We ran DFT (r2SCAN) on an O atom (bonded to 1 In, 1 Ga and 2 Zn; 3.70 Å from the defect) at interstitial H (charge +1; as a hydroxyl; nearest metals Zn at 2.5 Å, Ga at 2.5 Å, In at 2.6 Å, In at 3.4 Å and In at 3.4 Å) in InGaZnO₄ in the amorphous state (remark: not checked against measurements; a learned potential made the glass; without the cell's charged background, about 0.2 eV higher per unit of positive charge; with the core hole its sign may differ) and found that its initial-state ΔBE(O 1s) vs. the O mean in the defect-free film is 0.40 eV and its initial-state O 1s core-level shift (CLS) from the same atom's binding energy in the pristine structure is 0.14 eV.